Simulation summary

cubic Cs2GeF6(111) on 6H SiC(0001)B
functional: r2SCAN+rVV10 with HSE06 band edges
hole barrier from Cs2GeF6 into SiC: -6.73 eV
electron barrier from SiC into Cs2GeF6: -0.85 eV

orthorhombic CuSbS2(001) on rhombohedral Ge4As2Te7(0001)
functional: r2SCAN+rVV10
interfacial work of separation: 0.36 J/m²
shortest interatomic distance across the interface: 3.47 angstrom
interface dipole Δ: 0.00 eV

cubic SrF2(110) on cubic La2O3(110)
functional: r2SCAN+rVV10
interfacial work of separation: 1.58 J/m²
shortest interatomic distance across the interface: 2.42 angstrom
interface dipole Δ: 0.13 eV

P42/mnm RuO2(110) on I41/amd YPO4(110)
functional: r2SCAN+rVV10 with HSE06 band edges
remark: this method failed a lab check: a barrier's change between two metals on one substrate
n-type SBH: 5.11 eV
p-type SBH: 2.76 eV

orthorhombic BaCO3(001) on orthorhombic BaZnOS(010)
functional: r2SCAN+rVV10 with HSE06 band edges
hole barrier from BaCO3 into BaZnOS: 0.85 eV
electron barrier from BaZnOS into BaCO3: 3.73 eV

orthorhombic V3B4(001) on cubic SrTiO3(100)
functional: r2SCAN+rVV10
shortest interatomic distance across the interface: 1.87 angstrom
interface dipole Δ: -0.18 eV

Td-WTe2/monolayer GaS contact
functional: r2SCAN+rVV10 with HSE06 band edges
remark: this method failed a lab check: a barrier's change between two contacts, against spectra
n-type SBH: 1.172 eV
p-type SBH: 2.102 eV

rutile-type IrO2(110) on orthorhombic perovskite BaTiO3(100)
functional: r2SCAN+rVV10
remark: this method failed a lab check: work of separation
interfacial work of separation: 2.17 J/m²

Y dopant on the interfacial Ni site of the NiSi2(110)/Si(110) contact, at a coverage of 1.59 × 10¹⁴ atoms cm⁻²
functional: DFT-HSE06
remark: another sort of site lies lower; a lone dopant may differ; an idealized interface; the same calculation in r2SCAN failed its lab check
ΔE_site (Ni-substitutional, at interface, main interface site = 0): 0.00 eV
relative energy when substituting for Si in the first NiSi2 atomic layer (main interface site = 0): -1.53 eV
energy difference ΔE (Ni site in the bulk-like region of NiSi2 minus main interfacial site): 2.04 eV

orthorhombic BeSiN2(010) on cubic BeSe(110)
functional: r2SCAN+rVV10 with HSE06 band edges
hole barrier from BeSiN2 into BeSe: -1.82 eV
electron barrier from BeSe into BeSiN2: 1.35 eV

fcc Co(111) on hexagonal Zr(0001)
functional: r2SCAN+rVV10
interfacial work of separation: 4.57 J/m²
shortest interatomic distance across the interface: 2.49 angstrom
CPD: 0.87 eV

crystalline AlRu on amorphous Al2O3 with 4.5 O/nm² between them
functional: r2SCAN with HSE06 band edges
remark: a learned potential made the glass; doubtful
p-type SBH: 4.083 eV

B in place of Ge at the interface of NiGe(101) on Ge(111), 1.79×10¹⁴ per cm²
functional: DFT-r2SCAN
remark: the Fermi level reaches a band edge; an idealized interface; this method failed its lab check
electron Schottky barrier height: 0.40 eV
valence-band Schottky barrier: -0.04 eV

cubic TaIr3(100) on orthorhombic Ag2O3(010)
functional: r2SCAN+rVV10
shortest interatomic distance across the interface: 1.81 angstrom
interface dipole Δ: -1.03 eV

BaZrO3/Ba0.5Pb0.5Zr0.5Sn0.5O3 heterojunction, strained to BaZrO3 (001)
functional: a dielectric-dependent hybrid with spin–orbit coupling
hole barrier from BaZrO3 into Ba0.5Pb0.5Zr0.5Sn0.5O3: -0.264 eV
calculated band gap of BaZrO3: 5.163 eV
calculated band gap of Ba0.5Pb0.5Zr0.5Sn0.5O3: 4.692 eV

crystalline Hf3Ta in contact with amorphous ZrO2, with 2 interfacial O atoms per nm²
functional: DFT-r2SCAN
remark: a learned potential made the glass
work function Φ of the detached electrode: 3.994 eV
rigid work of separation: 4.458 J/m²